DFT results

[r²SCAN] amorphous ternary oxide containing gallium and zinc in a mole ratio of 1 to 1, O atom (bonded to 3 Ga; 3.79 Å from the defect) at an O vacancy (charge 0; the missing O was bonded to 1 Ga and 2 Zn; nearest metals Ga at 1.5 Å, Zn at 1.8 Å, Zn at 2.1 Å, Ga at 2.8 Å and Ga at 3.3 Å) (remark: such values missed their lab check; a learned potential made the glass; the sign means little, as η is near 1): ¹⁷O NMR quadrupolar coupling parameter C_Q = -3.95 MHz, quadrupolar asymmetry parameter η_Q = 0.92
[r²SCAN] amorphous ternary oxide containing indium and zinc in a mole ratio of 1 to 1, Zn atom (bonded to 4 O; 2.35 Å from the defect) at an O vacancy (charge +2; the missing O was bonded to 2 In and 2 Zn; nearest metals In at 2.1 Å, In at 2.2 Å, Zn at 2.4 Å, Zn at 2.7 Å and Zn at 3.3 Å) (remark: not checked against measurements; a learned potential made the glass; without the cell's charged background, about 0.2 eV higher per unit of positive charge; with the core hole its sign may differ): initial-state contribution to the Zn 1s binding energy shift from the average over Zn atoms in the defect-free film = 0.22 eV, ΔE_B(Zn 1s, initial state) with respect to the same site in the defect-free cell = -0.18 eV